CoIrAg intermetallic (I4mm, no. 107), at the lattice parameters of CoNiAg by PET-OMat-S (machine-learned potential) → lowest zone-center optical phonon frequency (negative if imaginary) 124.7 1/cm
Ti3GaC (titanium gallium carbide) (Cmcm, no. 63), -2.4% uniaxial deformation along [001], cell otherwise fixed by DFT (PBEsol) (remark: without LO-TO splitting) → highest phonon wavenumber at q = 0 (without LO–TO splitting) 669 1/cm
YCuZnAl2 (I4mm) by N12 → heat of formation -0.4 eV per atom
LaWN2 (P4/mmm) by vdW-DF-C09 → cell volume per atom 14 Å³/atom
Be2Zn3Se5 (beryllium zinc selenide) (R3m, no. 160) by r2SCAN meta-GGA (remark: without LO-TO splitting) → highest phonon wavenumber at q = 0 (without LO–TO splitting) 543 1/cm
Al2Te3 (aluminum telluride) (Cc, no. 9) by r2SCAN meta-GGA → heat of formation -0.6 eV per atom; vs measured: Al2Te3 (phase not stated): formation enthalpy -78 kcal/mol (298 K, combustion microbomb calorimetry)
TaNb3C2N2 (P3m1, no. 156) by r2SCAN meta-GGA → cell volume per atom 11 Å³/atom
Sr2H4SeS3 (Cm, no. 8) by HSE06+D3(BJ) → cell volume per atom 21 Å³/atom
InCu3S2 (C2/m) by r2SCAN meta-GGA → heat of formation -0.2 eV per atom
K3Cd2Cl7 (potassium cadmium chloride) (I4/mmm, no. 139) by SevenNet-0 (machine-learned potential) → cell volume per atom 30 Å³/atom
Ga2Al3As5 (gallium aluminum arsenide) (Cm, no. 8) by HSE06 hybrid DFT → shortest bond length from Al to its first coordination sphere 2.458 Å, maximum first-shell bond length around aluminum 2.462 Å
LuMo5 intermetallic (P4/mmm, no. 123), ε_[100] = -1%, uniaxial by DFT (PBEsol) → density of states within about 0.2 eV of the Fermi energy 0.741 states/eV per atom, strain energy E_s 1.613 meV/atom, uniaxial stress (tension positive) -3.039 GPa
Co2NiGe2 (R3m), at 4 GPa by HSE12 → cell volume per atom 11 Å³/atom
CrAu5 (Cmmm), -1.5% biaxial strain in the (001) plane by r2SCAN-L → computed band gap 0.0 eV
V2Pd intermetallic (Fmmm, no. 69) by PET-MAD-S 1.6 (machine-learned potential) (remark: doubtful: it relaxed to a cell whose proportions differ from the given one's by over 8%) → incompressibility 176 GPa
IrIn6 intermetallic (P4/mmm, no. 123), under biaxial strain of -1% in the (001) plane by r2SCAN meta-GGA → density of states within about 0.2 eV of the Fermi energy 0.465 states/eV per atom, strain energy E_s 0.780 meV/atom, mean in-plane stress σ_∥ (positive = tensile) -0.694 GPa
corundum-type V2O3 (R-3c), -3.6% biaxial strain in the (10-10) plane by PBEsol+U → density of states within about 0.2 eV of the Fermi energy 0.088 states/eV per atom, spin polarisation in the vicinity of the Fermi level 100 %, largest single-site spin moment (m_max) 1.929 Bohr magnetons; vs measured: unstrained V2O3 (R-3c): ordered moment 1.2 μB (for V)
Co2HfSi2 (cobalt hafnium silicide) (I4/mmm, no. 139), under biaxial strain of -2% in the (110) plane by HLE17 → computed band gap 0.0 eV
Rb2AuInBr4 (rubidium gold indium bromide) (P2/m, no. 10) by r2SCAN meta-GGA → hole eff. mass (directional harmonic avg.) 1.203 m_e
NaBaAlH6 (sodium barium aluminum hydride) (F-43m, no. 216) by PET-OMAD-S+D3(BJ) (machine-learned potential) (remark: without LO-TO splitting) → highest phonon wavenumber at q = 0 (without LO–TO splitting) 1462 1/cm
PbSnSe2 (lead tin selenide) (P4/mmm, no. 123), under biaxial strain of +0.8% in the (001) plane by sX-LDA → cell volume per atom 28 Å³/atom
CaHgBr2 (calcium mercury bromide) (R-3m, no. 166) by DFT (PBEsol) → CBM effective mass 0.60 m_e
Mg3Hf4Zr2 (P-1), at 3 GPa by HISS → computed band gap 0.0 eV
Cs2GaF5 (cesium gallium fluoride) (P4/mmm, no. 123) by HSE06 hybrid DFT → computed direct gap E_g,dir 7.756 eV, hole eff. mass (directional harmonic avg.) 4.584 m_e, shear modulus (VRH average) 12.78 GPa, VRH Young's modulus 32.41 GPa, elastic stiffness coefficient c11 39.88 GPa, elastic stiffness coefficient c12 5.13 GPa
K2NaIrH6 (potassium sodium iridium hydride) (Fm-3m, no. 225) by PET-MAD-S 1.6 (machine-learned potential) → shear modulus (VRH average) 19.61 GPa, VRH Young's modulus 48.83 GPa, elastic stiffness coefficient c11 50.72 GPa, elastic stiffness coefficient c12 22.55 GPa, elastic stiffness coefficient c44 24.47 GPa, Hill-averaged Poisson ratio 0.245
sphalerite-type CdSe, under biaxial strain of -3% in the (110) plane by bond-order (force field) (remark: without LO-TO splitting) → highest phonon wavenumber at q = 0 (without LO–TO splitting) 239 1/cm; vs measured: unstrained CdSe (zincblende, F-43m): zone-centre TO phonon 169 cm⁻¹ (300 K)
AgAlS2 (P3m1), +1.5% biaxial strain in the (0001) plane by GLLB-SC → computed direct gap E_g,dir 3.355 eV; vs measured: unstrained AgAlS2 (chalcopyrite, I-42d): band gap 3.13 eV
SnCd2SSe2 (P3m1, no. 156) by MACE-MPA-0 (machine-learned potential) → cell volume per atom 24 Å³/atom
NaLa2TaSO5 (Pc) by r2SCAN meta-GGA → ε_s 19
TaAu2Ga intermetallic (Cmmm, no. 65) by DFT (PBEsol) → density of states within about 0.4 eV of the Fermi energy 0.476 states/eV per atom, highest phonon frequency at q = 0 for the cell used in the calculation 151.8 1/cm
GeBiTe2Se (C2, no. 5), (001)-plane biaxial strain: +1%, cell clamped out of plane by PET-OMat-S+D3(BJ) (machine-learned potential) (remark: without LO-TO splitting) → highest phonon wavenumber at q = 0 (without LO–TO splitting) 290 1/cm
M'-type GdTaO4, shear strain of +1.5% between the [010] and [100] directions by PET-OMat-S (machine-learned potential) → lowest zone-center optical phonon frequency (negative if imaginary) 96.83 1/cm